| formula | symmetry | system | theory | remark | result |
|---|---|---|---|---|---|
| Ir3Ta | #221 | decohesion between adjacent (111) planes, L1₂ structure, cleaved between planes 2.25 Å apart, both faces terminated by mixed Ir–Ta layers | RPBE on rescaled r2SCAN geometries | not checked against measurements | Griffith work of fracture after relaxation in a 1×1 in-plane cell (both fracture surfaces together) 4.94 J/m^2; ideal work of separation W_sep to create two unrelaxed surfaces 5.17 J/m^2; peak cohesive stress in unrelaxed cleavage, approximated by the stress at r2SCAN's peak-stress opening 39.5 GPa |
| IrO2 | P42/mnm | He migration by the interstitial mechanism, at the highest saddle for diffusion in three dimensions, He next to 4 O and 3 Ir | DFT (r2SCAN) | rough, from a coarse k-mesh | Ω_rel 4.5 Å^3 |
| gaseous NO2 | - | name: nitrogen dioxide | binary-encounter-Bethe (BEB) theory on Hartree-Fock orbitals with an ωB97M-V threshold | not checked against measurements | total electron ionization cross section at 12 eV 0.0136 Å²; total electron ionization cross section at 15 eV 0.147 Å²; total electron ionization cross section at 20 eV 0.602 Å² |
| initially bare α-Al2O3(1-102), after replacing 4.1 O per nm² by S | - | reaction O(surface) + H2S(g) → S(surface) + H2O(g), A = 1.22 nm² per surface cell | (RPA+rSE)@PBEsol//r2SCAN+rVV10 | not checked against measurements | ΔE_r averaged over coverage from 0 to this value 0.81 eV |
| BPSG with an atomic ratio B:P:Si = 3:2:14 (modeled as Si28B6P4O75) | - | reaction Si-O + H2S → Si-SH + H-O of one molecule with one Si-O bond, at a typical Si–O–Si linkage of 150°, breaking bond 1.61 Å, target Si bonded to 4 O, leaving O to 2 Si | rev-vdW-DF2 on r2SCAN+rVV10 geometries | barely checked against measurements; the glass is a bond-switching model; probably about 0.2 eV too low, to judge by coupled cluster on molecules | energy of the activated complex relative to the free gas and the bare glass 2.17 eV; E_a (from the molecule's lowest state next to the bond) 2.46 eV |
| amorphous indium zinc oxide with an atomic In:Zn ratio of 1:2 | - | O atom (neighbours Zn at 1.96 Å (which has 4 O), Zn at 1.99 Å (4 O), In at 2.17 Å (6 O), In at 2.21 Å (5 O); 2.61 Å from the defect) at interstitial H (charge -1; as H on metal; nearest metals Zn at 1.8 Å, In at 2.0 Å, Zn at 2.8 Å, Zn at 3.0 Å and In at 3.0 Å) | HSE06 on r2SCAN geometries | such values missed their lab check; a learned potential made the glass; usually not the lowest form at this charge; the sign means little, as η is near 1 | C_Q(¹⁷O) 1.60 MHz; electric-field-gradient (EFG) asymmetry η 0.99 |
| interfacial F in the Ru(0001)/bcc-Ta(110) coincidence-lattice supercell | - | solute coverage 1 atom per 0.76 nm², 6:5 coincidence cell, 19.5° rotation, Ta strained 0.2% and -1.8% | DFT (r2SCAN) | not checked against measurements; an idealized interface, with no sites tried inside the Ta | min E_seg vs. substitutional solute in bulk Ru (E_seg < 0: segregation favored) -3.39 eV |
| HF attack on the Si–H bond of SiF3-H in aqueous solution, with H3O⁺ present | - | 3 extra explicit H2O, [preassociated etchant] = 1 M, associative alternative to the lowest-energy path found | ωB97M-V/SMD//B3LYP-D4 | this method missed its lab check | Gibbs free energy barrier at 25 °C (largest rise from the reactants or any preceding minimum) 73.3 kJ/mol |
| H-terminated Si(110) (apart from the reaction site) | - | band of the bend of SiH bonded to three Si (6 modes per cell) beside the reacting site before the step SiHCl3(g) → SiHCl2* + Cl* (at two bonded surface atoms (bare Si and bare Si)), A_cell = 1.3 nm² | DFT-PBEsol | not checked against measurements; rough, from few k-points | IR intensity per cell summed over both in-plane directions 1600 km/mol |
| a-Ta2O5 | - | one Kr atom, at one cell's bottleneck, in a ring of 8 Ta and 8 O atoms, centred 1.63 Å from the nearest atom of the undisturbed glass, closest contact Kr to O 2.58 Å | r2SCAN+rVV10 | not checked against measurements; a learned potential made the glass; bonds of the glass change | permeation barrier (highest point on the lowest-barrier path through the glass, relative to the free gas) 3.70 eV; migration energy E_m (deepest site to the peak of the lowest-barrier path across the glass) 3.23 eV; zero-point energy correction to the permeation barrier 0.02 eV |
| amorphous In-Zn oxide (In:Zn = 1:3) | - | O atom (bonded to 1 In and 3 Zn; 3.12 Å from the defect) at an O vacancy with one H 3.4 Å away (charge -1; as H on metal; the missing O was bonded to 4 Zn; the metals nearest to the vacant site are In at 1.8 Å, Zn at 1.9 Å, Zn at 1.9 Å, Zn at 2.7 Å and Zn at 3.1 Å) | LAK on r2SCAN geometries | such values missed their lab check; a learned potential made the glass; it may ionize in a larger cell; metals trap two of the electrons, and in HSE06 such forms are almost never as stable as charge +1 | C_Q(¹⁷O) -1.44 MHz |
| pristine Pt(111) surface | - | reaction Ti(NMe2)4 → Ti(NMe2)3* + NMe2* (dissociative adsorption), lateral cell area of 1.07 nm² | rev-vdW-DF2//r2SCAN+rVV10 | r2SCAN+rVV10 missed its lab check on barriers; a higher saddle may lie on the way; its electronic state is in doubt; other bonds change too; the saddle covers only a later part of the step | activation barrier relative to the adsorbed state 0.70 eV; relative energy of the transition state (zero = separated reactants) -2.10 eV; overall energy barrier (largest rise from any state to a later one) 0.70 eV |